Simulation summary

[r2SCAN meta-GGA] RuFeP8 in #5: magnetic moment = 0.0 μB/atom